{"compound": "Xe (xenon)", "space_group": "P6₃/mmc, hexagonal", "method": "vdW-DF3-opt1", "lowest optical phonon frequency at Γ (imaginary shown as negative) [cm⁻¹]": 23.55}
{"compound": "MgY₂SnO₆", "space_group": "R3̄, rhombohedral", "method": "SevenNet-0 (machine-learned potential)", "lowest optical phonon frequency at Γ (imaginary shown as negative) [cm⁻¹]": 133.4}